{"compound": "Cd3Ga2SnO8", "space_group": "Cm", "system": "-1% biaxial strain in the (100) plane", "method": "MACE-MPA-0 (machine-learned potential)", "E_strain [meV/atom]": 1.610, "mean biaxial stress (tension positive) [GPa]": -1.965}
{"compound": "RbSrFe4As4", "space_group": "C2/m", "method": "SevenNet-l3i5 (machine-learned potential)", "remark": "without LO-TO splitting", "highest Γ-point phonon frequency [cm-1]": 277}
{"compound": "Nb2AsP", "space_group": "Imm2", "system": "+0.8% biaxial strain in the (001) plane", "method": "vdW-DF-C09", "E_strain [meV/atom]": 2.201, "mean biaxial stress (tension positive) [GPa]": 2.716}
{"compound": "AuInSn2", "space_group": "P-3m1", "method": "PET-OMat-S (machine-learned potential)", "bulk modulus B [GPa]": 30}
{"compound": "RbMg4ScAs4", "space_group": "P2/m", "system": "(001) biaxial strain, ε_∥ = +3%, ε_⊥ = 0", "method": "HSE03", "calculated bandgap energy [eV]": 1.02}
{"compound": "WMo4S10", "space_group": "Cm", "method": "PBE+D3(BJ)", "remark": "doubtful", "electron band mass [mₑ]": 0.59}
{"compound": "SrCdF4", "space_group": "P4/mmm", "method": "PW91", "E_f [eV atom⁻¹]": -3.05}
{"compound": "EuPdCdCu", "space_group": "F-43m", "method": "PBEsol", "total magnetic moment per atom [Bohr magnetons per atom]": 1.71}
{"compound": "Ta3NbAl4", "space_group": "I4/mmm", "method": "rSCAN", "remark": "doubtful: it includes the strain energy of another functional's geometry", "E_f [eV atom⁻¹]": -0.29}
{"compound": "Pb2HfTiO6", "space_group": "P4/mmm", "system": "at 3 GPa", "method": "r2SCAN", "unit-cell parameter a [Å]": 4.033, "unit-cell edge length c [Å]": 7.981, "crystal density [g cm⁻³]": 9.422, "average nearest-neighbour interatomic distance [Å]": 2.133, "shortest Ti–neighbor distance in the first coordination shell [Å]": 1.905, "maximum distance from Ti to its first-shell neighbors [Å]": 2.017}
{"compound": "MnGeVO4", "space_group": "I212121", "method": "PBE+U", "total magnetic moment per atom [Bohr magnetons per atom]": 0.00}
{"compound": "Zn2STe", "space_group": "P3m1", "method": "PET-OMat-S (machine-learned potential)", "lowest Γ-point phonon frequency excluding acoustic modes (imaginary reported as negative) [cm-1]": 42.08}
{"compound": "In3GaSb4", "space_group": "Cm", "method": "PBE", "shortest Sb–neighbor distance in the first coordination shell [Å]": 2.701, "maximum distance from Sb to its first-shell neighbors [Å]": 2.897}
{"compound": "ScZnAlO4", "space_group": "R3m", "method": "PW91", "E_f [eV atom⁻¹]": -2.95}
{"compound": "PrPd2Sb2", "space_group": "I4/mmm", "system": "at the lattice parameters of PrNi2Sb2", "method": "PBE", "calculated bandgap energy [eV]": 0.00}
{"compound": "Ti2IrPdSi4", "space_group": "Pm", "method": "PBE", "remark": "doubtful: it includes the strain energy of another functional's geometry", "E_f [eV atom⁻¹]": -0.51}
{"compound": "In5AlP6", "space_group": "P-4m2", "system": "uniaxial strain ε = +2.4% along [001]", "method": "LAK", "electron band mass [mₑ]": 0.13}
{"compound": "Fe2Ti4Ge5", "space_group": "Ibam", "method": "PBE", "E_f [eV atom⁻¹]": -0.48}
{"compound": "Na4LiF5", "space_group": "I4/mmm", "system": "under biaxial strain of +2% in the (001) plane", "method": "PBEsol", "calculated direct gap E_g,dir [eV]": 5.779}
{"compound": "CaCu5-type LaCo5", "space_group": "P6/mmm", "system": "+1% biaxial strain in the (0001) plane", "method": "PBEsol", "calculated bandgap energy [eV]": 0.00}
{"compound": "HfTiW2Mo2", "space_group": "Imm2", "method": "r2SCAN", "crystal density [g cm⁻³]": 12.39, "average nearest-neighbour interatomic distance [Å]": 2.794, "unit-cell parameter a [Å]": 5.270, "lattice parameter b [Å]": 5.331, "unit-cell edge length c [Å]": 7.498, "average nearest-neighbor distance at the 16-coordinate Ti site [Å]": 3.142}
{"compound": "Zn3InAlO6", "space_group": "R3m", "method": "HSEsol", "calculated direct gap E_g,dir [eV]": 2.977}
{"compound": "Ag2InN2I", "space_group": "I-4m2", "method": "vdW-DF-C09", "cell volume per atom [A^3/atom]": 17.6}
{"compound": "ScSn3Si4", "space_group": "Pm-3m", "system": "(001) biaxial strain, ε_∥ = +1.5%, ε_⊥ = 0", "method": "GFN1-xTB (tight binding)", "E_strain [meV/atom]": 7.942, "mean biaxial stress (tension positive) [GPa]": 4.388}